Simulation summary

[r2SCAN+SOC] orthorhombic NbV2W3Mo6 in #65, (010) facet, 4.7 Å thin film: density of electronic states g(E) within roughly 0.2 eV on either side of the Fermi level = 1.358 states/eV per atom
[HSE06] CoNi2Se4 in C2/m, (010) surface, 5.4 Å film: density of electronic states g(E) within roughly 0.2 eV on either side of the Fermi level = 0.127 states/eV per atom
[PBEsol] monoclinic Ti3Rh2Pt2 in #12, (001) facet, 18.8 Å thin film: density of electronic states g(E) within roughly 0.2 eV on either side of the Fermi level = 0.828 states/eV per atom
[r²SCAN] cubic K2VBr6 in #225 (remark: doubtful: the run may have ended in a false, metastable or unconverged electronic or spin state): density of electronic states g(E) within roughly 0.2 eV on either side of the Fermi level = 0.710 states/eV per atom, electron spin polarization in an energy window around E_F = 99.99 %
[v2-sregTM] VPt8, (110)-oriented slab, thickness: approx. 12 Å: density of electronic states g(E) within roughly 0.2 eV on either side of the Fermi level = 1.060 states/eV per atom
[LDA] tetragonal TaPt2 in #139, (001) facet, 4.2 Å thin film: density of electronic states g(E) within roughly 0.2 eV on either side of the Fermi level = 1.417 states/eV per atom
[r²SCAN] monoclinic Ti4CuSi4 in #12, (010) facet, 3.6 Å thin film: density of electronic states g(E) within roughly 0.2 eV on either side of the Fermi level = 1.053 states/eV per atom
[r2SCAN+rVV10] CaMgNi2In4 in Amm2, (010) surface, 6.3 Å film: density of electronic states g(E) within roughly 0.2 eV on either side of the Fermi level = 0.589 states/eV per atom
[LDA] CoCu3Al in I4mm, (110) surface, 5.6 Å film: density of electronic states g(E) within roughly 0.2 eV on either side of the Fermi level = 0.837 states/eV per atom, electron spin polarization in an energy window around E_F = -48.69 %, largest on-site spin moment = 1.599 μ_B
[vdW-DF-C09] Sc3RuPt2, (10-10)-oriented slab, thickness ≈ 12 Å, indexed as {211} in the underlying cubic cell, Pd substituted for the outermost Pt: density of electronic states g(E) within roughly 0.2 eV on either side of the Fermi level = 0.519 states/eV per atom
[HSE06] orthorhombic ScZr2P in #63, (001) facet, 12.5 Å thin film: density of electronic states g(E) within roughly 0.2 eV on either side of the Fermi level = 0.664 states/eV per atom
[vdW-DF-cx] monoclinic Sc5ZrP6 in #12, (010) facet, 5.6 Å thin film: density of electronic states g(E) within roughly 0.2 eV on either side of the Fermi level = 0.491 states/eV per atom
[r²SCAN] orthorhombic LaBi2Sb2 in #63: density of electronic states g(E) within roughly 0.2 eV on either side of the Fermi level = 0.451 states/eV per atom
[HSE12s] W5Ag, (010) film, about 14 Å thick ({100} on the underlying cubic axes), with Ta for the outermost W: density of electronic states g(E) within roughly 0.2 eV on either side of the Fermi level = 0.820 states/eV per atom
[AM05] orthorhombic HfTa3Si2 in #42, (110) facet, 6.6 Å thin film: density of electronic states g(E) within roughly 0.2 eV on either side of the Fermi level = 0.888 states/eV per atom
[SCAN+rVV10] tetragonal Hf2NbTe2 in #139: density of electronic states g(E) within roughly 0.2 eV on either side of the Fermi level = 0.470 states/eV per atom